Computed values

r²SCAN run on Al₃MgB₈ [No. 47], neutral vacant Al site (site 1 of 2), 48-atom host supercell, chemical potentials taken from the elemental phases (remark: doubtful) finished: formation energy = 0.5 eV
PBE run on (100)-oriented NiPdB surface [No. 31], d_slab = 7.7 Å finished: γ_surf = 2.0 J/m^2
PBE run on nickel arsenide, (11-20) film, ~7 Å thick finished: vacuum work function = 4.9 eV
PBE run on CdHf, (110) film, t_film ≈ 9 Å, surface ∥ parent {100}_cubic finished: vacuum work function = 3.7 eV
r2SCAN+D3(BJ) run on HfZr2SnS8 [Cm], sheet, 1 layer finished: E_f = -1.4 eV/atom
PBE0@PBE run on (112̄0)-oriented rhombohedral lanthanum aluminate surface [No. 167], d_slab = 10.7 Å finished: CBM depth below vacuum = 1.6 eV
rVV10 run on GeSb2Se2Te2 [R3m] finished: C33 = 44.61 GPa, C44 = 25.90 GPa, polycrystalline Poisson's ratio ν (Hill average) = 0.259
PBE run on NbTa₃ [No. 225] finished: DOS within ~0.4 eV of E_F = 1.328 states/eV per atom